Formula  Symmetry  Functional  Result
hexagonal TlZnDy  No. 194  GGA-PBEsol  mass density 10.57 g/cm³; mean NN distance 2.883 Å; unit cell dimension a 4.683 Å; lattice parameter c 7.149 Å; average Dy-site bond length (12 nearest neighbors) 3.241 Å
Zn4Se3Te  P3m1  r2SCAN meta-GGA  mass density 5.375 g/cm³; mean NN distance 2.475 Å; unit cell dimension a 4.082 Å; lattice parameter c 13.40 Å; average Zn-site bond length (4 nearest neighbors) 2.506 Å